First-principles data

compound & symmetry & system & theory & remark & result \\
\hline
CrTiCoSi & F$\bar{4}$3m & lattice fixed to that of CrMnCoSi & r2SCAN-L & - & density of states N(E) averaged over approximately E$_F$ ± 0.2 eV 1.016 states/eV per atom; Fermi-surface average of v$_F$ 1.358 10⁵ m/s; spin polarisation near the Fermi level -97.27 %; largest on-site spin moment 0.850 μ_B \\
Cd$_5$Ag & P$\bar{6}$m2 & - & mBEEF & doubtful & density of states N(E) averaged over approximately E$_F$ ± 0.2 eV 0.190 states/eV per atom \\
WGa & Cmcm & - & DFT (r2SCAN) & - & density of states N(E) averaged over approximately E$_F$ ± 0.2 eV 0.623 states/eV per atom; Fermi-surface average of v$_F$ 4.499 10⁵ m/s \\
Ta2WSiC4 & P3m1 & -1.6% biaxial strain in the (0001) plane & DFT-LDA & - & density of states N(E) averaged over approximately E$_F$ ± 0.2 eV 0.497 states/eV per atom; E$_{strain}$ 6.760 meV atom⁻¹; mean in-plane stress σ$_∥$ (positive = tensile) -5.528 GPa \\
Sc$_2$MnNi$_2$Sn & P$\bar{3}$m1 & lattice fixed to that of Sc$_2$MnRu$_2$Sn & DFT-LDA & - & density of states N(E) averaged over approximately E$_F$ ± 0.2 eV 1.116 states/eV per atom; spin polarisation near the Fermi level -45.51 %; largest on-site spin moment 3.198 μ_B \\
NbZrAg & I4mm & - & optPBE-vdW & - & density of states N(E) averaged over approximately E$_F$ ± 0.2 eV 0.891 states/eV per atom; Fermi-surface average of v$_F$ 3.467 10⁵ m/s \\
LaTaAs & P4/nmm & - & hybrid DFT (HSE06) & doubtful & density of states N(E) averaged over approximately E$_F$ ± 0.2 eV 0.696 states/eV per atom \\
PdAl4Si & R-3m & - & DFT (PBEsol) & - & density of states N(E) averaged over approximately E$_F$ ± 0.2 eV 0.320 states/eV per atom; direction-averaged Drude plasma frequency 6.005 eV; in-plane Drude plasma frequency 6.780 eV; c-axis Drude plasma frequency 4.027 eV; ρ × λ (directional average) 12.42 10⁻¹⁶ Ω m²; basal-plane ρλ 9.912 10⁻¹⁶ Ω m² \\
Ta$_2$Co & I4/mcm & +2% (110) biaxial strain, out-of-plane dimension fixed & optB88-vdW & doubtful: the average over energy may be far from the value at the Fermi level itself, and can even change the other way & density of states N(E) averaged over approximately E$_F$ ± 0.2 eV 0.911 states/eV per atom \\
HfCoNiSi$_3$ & R3m & biaxial ε$_∥$ = -1%, (0001) plane & DFT (PBEsol) & - & density of states N(E) averaged over approximately E$_F$ ± 0.2 eV 0.341 states/eV per atom; E$_{strain}$ 2.493 meV atom⁻¹; mean in-plane stress σ$_∥$ (positive = tensile) -2.670 GPa \\
In$_2$Te & P$\bar{3}$m1 & - & DFT-LDA & - & density of states N(E) averaged over approximately E$_F$ ± 0.2 eV 0.349 states/eV per atom \\
SnSi$_3$ & P$\bar{6}$m2 & - & DFT (r2SCAN) & - & density of states N(E) averaged over approximately E$_F$ ± 0.2 eV 0.097 states/eV per atom; Voigt–Reuss–Hill shear modulus 46.82 GPa; aggregate Young's modulus Y (VRH) 116.5 GPa; C$_{11}$ 137.8 GPa; C$_{12}$ 52.97 GPa; C$_{13}$ 29.91 GPa \\
V$_4$CN$_3$ & Cmm2 & - & hybrid DFT (HSE06) & - & density of states N(E) averaged over approximately E$_F$ ± 0.2 eV 0.464 states/eV per atom \\
CoB & I4$_1$/amd & - & DFT (PBEsol) & - & density of states N(E) averaged over approximately E$_F$ ± 0.2 eV 0.714 states/eV per atom; ΔE (vs. Cmcm phase) 24.61 meV atom⁻¹ \\
Hf$_2$C & P$\bar{3}$1m & - & hybrid DFT (HSE06) & - & density of states N(E) averaged over approximately E$_F$ ± 0.2 eV 0.643 states/eV per atom \\
Ca$_2$La$_4$Sn$_2$CN & I4/mmm & - & WC & - & density of states N(E) averaged over approximately E$_F$ ± 0.2 eV 0.324 states/eV per atom \\